Calculated properties

At the rSCAN level, the scandium gallium aluminum nitride ScGa<sub>2</sub>AlN<sub>4</sub> [#115] (-3% biaxial strain parallel to (110), zero out-of-plane strain) shows a calculated smallest direct gap of 3.322 eV. According to HSE, CuGeBi [#156] has a bulk modulus of 41 GPa.